Computed values

crystal  space group  theory  result
AuZnAl  F-43m  SevenNet-l3i5 (machine-learned potential)  lowest optical phonon at the zone centre (negative if imaginary) 126.6 cm⁻¹
CsCu3S2  #164  WC  mean electron mass 0.47 electron masses